Simulation summary

Compound & Space group & Functional & Remark & Heat of formation [eV atom⁻¹] \\
\hline
rhombohedral TiSHI & R3m & DFT (LDA) & doubtful: it includes the strain energy of another functional's geometry & -1.06 \\
tetragonal V$_2$Ag$_5$ intermetallic & I4/mmm & DFT-PBEsol & - & 0.14 \\